Calculated properties

Cu<sub>2</sub>CdGeTeS<sub>3</sub> (Cm), temperature: 300 K by r2SCAN => lattice thermal conductivity 3.6 W m-1 K-1, lattice thermal conductivity κ<sub>l</sub> in the absence of isotopic disorder 3.6 W m-1 K-1, lattice contribution to the thermal conductivity with 100 nm grains 1.8 W m-1 K-1, lattice component of thermal diffusivity 2.0 mm²/s, C<sub>V</sub> 1.77 MJ/(m³ K), heat-capacity-weighted anharmonic linewidth (% of frequency) 2.8